| formula | symmetry | method | result |
|---|---|---|---|
| BaPtZn4 | Pmma | DFT-r2SCAN | ⟨q_Bader⟩(Ba) 1.20 e; ⟨q_Bader⟩(Pt) -1.29 e; ⟨q_Bader⟩(Zn) 0.02 e |
| Sr4SnSe5 | I4 | r2SCAN+rVV10 | energy offset between the first and second valence bands 1.17 eV |
| SrCaYBiO6 | P-4n2 | DFT-r2SCAN | Ca quadrupolar coupling constant CQ (absolute value) 5.82 MHz; highest-frequency Ca NQR line 1.20 MHz; EFG tensor eigenvalue Vzz for Y -1.31 ×10²¹ V/m²; EFG asymmetry parameter η at the Y site 0.00; EFG tensor eigenvalue Vzz for Bi 0.37 ×10²¹ V/m²; EFG asymmetry parameter η at the Bi site 0.00 |
| V3CSe3 | P21/m | DFT-HSE06 | calculated VBM–CBM gap 0.10 eV |
| Hf2NiSn | P21/m | DFT-r2SCAN | 5p orbital population per Sn atom (occupied states) 3.2; tin 5p band centre (filled states only, Fermi level at zero) -2.99 eV |
| Ag2NiCrF7 weberite | - | r2SCAN+U | electron effective mass me* along the a direction 0.82 m0; electron mass parallel to the b-axis 30 m0 |
| LuZn3P3 | P63/mmc | r2SCAN shifted to the HSE06 gap | calculated excess of the optical onset over the energy gap 1.34 eV; direct absorption onset at α = 10 μm⁻¹ 2.54 eV; direct absorption coefficient at 589 nm 0.00 per μm; ideal solar conversion efficiency of a 0.5 micron thick PV cell without phonon-assisted absorption 5.3 % |
| Y4Cu2AgAl | R-3m | DFT-r2SCAN | E_form -0.28 eV per atom |
| TlCuNpSe3 | Cmcm | r2SCAN+rVV10 | electron effective mass m* 3.20 m0 |
| La5Ga3 | P4/ncc | DFT-r2SCAN | 4p orbital population per Ga atom (occupied states) 2.2; gallium 4p band centre (filled states only, Fermi level at zero) -1.24 eV |
| Na2Ag2USe4 | C2/m | DFT-HSE06 | calculated VBM–CBM gap 1.85 eV |
| Na2NpTiO6 | P4mm | DFT-r2SCAN | nearest-neighbour bond length d(Ti–O) 1.72 Å; nearest-neighbour bond length d(Np–O) 2.01 Å; nearest-neighbour bond length d(Na–O) 2.61 Å |